DFT results

[r2SCAN] barium zinc phosphide (Ba2ZnP2) (Ibam, #72): bulk modulus K = 44 GPa
[r2SCAN+U ΔSCF] Ca4LaO(BO3)3 (Cm), site: Ca1: Stokes shift of divalent europium = 1.04 eV